Computed values

Formula, Space group, Case, Method, Remark, Result
La4Ni3, I-43d, face: (1 0 0), "a learned potential, on slabs that it relaxed and DFT didn't", -, "Wulff-averaged surface energy from slabs optimized by a machine learning interatomic potential without DFT relaxation 1.05 J/m^2; Wulff area fraction of the main facet family from slabs relaxed with a machine-learning potential but not with DFT 34 %; flatness of the equilibrium crystal shape from slabs relaxed with a machine-learning potential rather than DFT 1; equilibrium morphology elongation (slabs optimised with an ML potential, not with DFT) 1; sphericity of the equilibrium crystal shape from slabs relaxed with a machine-learning potential rather than DFT 0.99; area fraction of {100} facets in the Wulff shape (MLIP-relaxed slabs, no DFT relaxation) 4 %"
Cd2InGaGe2N6, Pna21, -, r2SCAN meta-GGA, -, shear modulus G 77 GPa; elastic modulus (E) 200 GPa
CuVO4, P-1, -, r²SCAN+U, -, calculated bandgap energy 0.5 eV
Pd2RhSbTe2, Pnma, (012) surface, r2SCAN meta-GGA, perhaps lowered by a distortion, γ_surf 0.6 J/m^2